PBEsol gives Pu2C3-type La₂C₃ (r2SCAN structure) a Fermi velocity averaged over the Fermi surface of 1.65 ×10⁵ m/s. PBEsol gives Au₃In₂ in P3̄m1, No. 164 (r2SCAN structure) (remark: the lattice has imaginary phonons at 295 K in one or more functionals) a Fermi velocity averaged over the Fermi surface of 11.7 ×10⁵ m/s. HSE06 gives Mg₃Au in P3̄c1, No. 165 (r2SCAN structure) a Fermi velocity averaged over the Fermi surface of 10.6 ×10⁵ m/s. r2SCAN predicts that ZrBi in Cmcm, No. 63 (r2SCAN structure, axes a < b < c) has a Fermi velocity averaged over the Fermi surface of 2.79 ×10⁵ m/s. LAK gives Ta2N in P-3m1 (r2SCAN structure) a Fermi velocity averaged over the Fermi surface of 8.13 ×10⁵ m/s. r2SCAN gives D022 Al₃Ti (r2SCAN structure) a Fermi velocity averaged over the Fermi surface of 5.69 ×10⁵ m/s. LAK predicts that Pd₅Al₃ in Pbam, No. 55 (r2SCAN structure, axes c < a < b) has a Fermi velocity averaged over the Fermi surface of 5.30 ×10⁵ m/s. LAK gives Ni₃AuSi₆ in R3̄m, No. 166 (r2SCAN structure) a Fermi velocity averaged over the Fermi surface of 10.1 ×10⁵ m/s. LAK gives LaGaBi₂ in P6/mmm, No. 191 (r2SCAN structure) (remark: without dispersion, so weakly bound layers or chains may lie too far apart) a Fermi velocity averaged over the Fermi surface of 7.76 ×10⁵ m/s. r2SCAN gives Lu₃Cu₄Si₄ in Immm, No. 71 (r2SCAN structure, axes a < b < c) a Fermi velocity averaged over the Fermi surface of 6.32 ×10⁵ m/s. PBEsol predicts that MnP-type PdSi (r2SCAN structure, axes b < a < c) has a Fermi velocity averaged over the Fermi surface of 7.89 ×10⁵ m/s. LAK predicts that HfBeSi in P6₃/mmc, No. 194 (r2SCAN structure) has a Fermi velocity averaged over the Fermi surface of 6.79 ×10⁵ m/s. r²SCAN with spin–orbit coupling gives Sr in Im3̄m, No. 229 (r2SCAN structure) a Fermi velocity averaged over the Fermi surface of 3.92 ×10⁵ m/s. PBEsol predicts that Na₂CdPb in F4̄3m, No. 216 (r2SCAN structure) has a Fermi velocity averaged over the Fermi surface of 7.90 ×10⁵ m/s. r²SCAN with spin–orbit coupling predicts that Y₅Pd₂In₄ in Pbam, No. 55 (r2SCAN structure, axes c < a < b) has a Fermi velocity averaged over the Fermi surface of 3.86 ×10⁵ m/s. r²SCAN with spin–orbit coupling gives W2CoB2 in Immm (r2SCAN structure, axes a < b < c) a Fermi velocity averaged over the Fermi surface of 3.94 ×10⁵ m/s. r2SCAN gives Ti₂AlC MAX phase (r2SCAN structure) a Fermi velocity averaged over the Fermi surface of 5.30 ×10⁵ m/s. r2SCAN gives Ba₇Al₄Ge₉ in Fmm2, No. 42 (r2SCAN structure, axes c < a < b) a Fermi velocity averaged over the Fermi surface of 3.09 ×10⁵ m/s. PBEsol predicts that BaPt2Ga2 in P21/c (r2SCAN structure, axes b < c < a) has a Fermi velocity averaged over the Fermi surface of 4.01 ×10⁵ m/s. PBEsol predicts that BaRhGe₃ in I4mm, No. 107 (r2SCAN structure) has a Fermi velocity averaged over the Fermi surface of 6.16 ×10⁵ m/s. HSE06 gives SrAl₂Ge₂ in P3̄m1, No. 164 (r2SCAN structure) (remark: its Fermi surface is small, so slight doping could change this greatly; it has a gap, or nearly one, in some functional, so may be no metal; it may really have a gap in this method) a Fermi velocity averaged over the Fermi surface of 3.12 ×10⁵ m/s. r²SCAN with spin–orbit coupling gives PdHg in P2₁3, No. 198 (r2SCAN structure) a Fermi velocity averaged over the Fermi surface of 6.89 ×10⁵ m/s. HSE06 gives NiAsSe in P2₁3, No. 198 (r2SCAN structure) a Fermi velocity averaged over the Fermi surface of 5.07 ×10⁵ m/s. LAK gives YIr₃B₂ in P6/mmm, No. 191 (r2SCAN structure) a Fermi velocity averaged over the Fermi surface of 6.05 ×10⁵ m/s. PBEsol gives YNi2Al3 in P6/mmm (r2SCAN structure) a Fermi velocity averaged over the Fermi surface of 5.38 ×10⁵ m/s. r²SCAN with spin–orbit coupling predicts that CaPtSi in P21/c (r2SCAN structure, axes b < a < c) has a Fermi velocity averaged over the Fermi surface of 4.99 ×10⁵ m/s. HSE06 gives ScSn₂ in I4₁/amd, No. 141 (r2SCAN structure) a Fermi velocity averaged over the Fermi surface of 7.31 ×10⁵ m/s. r2SCAN predicts that Zr₃O in R3̄c, No. 167 (r2SCAN structure) has a Fermi velocity averaged over the Fermi surface of 3.16 ×10⁵ m/s. PBEsol predicts that Sc₃SnB in Pm3̄m, No. 221 (r2SCAN structure) has a Fermi velocity averaged over the Fermi surface of 2.82 ×10⁵ m/s. HSE06 gives Sc₂Pd in Fd3̄m, No. 227 (r2SCAN structure) (remark: it has a gap, or nearly one, in some functional, so may be no metal) a Fermi velocity averaged over the Fermi surface of 1.82 ×10⁵ m/s. HSE06 predicts that Mg₂Tl in P6̄2m, No. 189 (r2SCAN structure) has a Fermi velocity averaged over the Fermi surface of 10.3 ×10⁵ m/s. r²SCAN with spin–orbit coupling gives Os2B3 in P63/mmc (r2SCAN structure) a Fermi velocity averaged over the Fermi surface of 7.45 ×10⁵ m/s.